DFT results

HSE06 run on tetragonal GeSi2(1 0 0) in I-4m2, H-terminated 7.9 Å slab finished: theoretical electronic band gap = 1.93 eV
r²SCAN+rVV10 run on cubic NbRu2Al intermetallic in Fm-3m, (1 1 0) facet, 6.5 Å slab finished: theoretical electronic band gap = 0.00 eV